DFT results

## CaTiN2 (I-42d, no. 122)
HSE06 results
magnetic moment: 0.00 μB/atom

## RbPbNb3WO12 (R3m, no. 160)
r2SCAN results
magnetic moment: 0.00 μB/atom

## HgAsP (C222_1, no. 20)
r²SCAN+rVV10 results
magnetic moment: 0.00 μB/atom

## ordered Ca2Mg0.5Hg0.5As2 (P2_1, no. 4)
r2SCAN results
magnetic moment: 0.00 μB/atom

## Ti3Mo4C7 (R-3m, no. 166)
r2SCAN results
magnetic moment: 0.00 μB/atom

## GaCrVO4Cl (C2/m, no. 12)
r²SCAN+U results
magnetic moment: 0.00 μB/atom

## PdGeO4 (P2/m, no. 10)
r2SCAN results
magnetic moment: 0.00 μB/atom

## TaW2GeSi5 (C2, no. 5)
r2SCAN results
magnetic moment: 0.00 μB/atom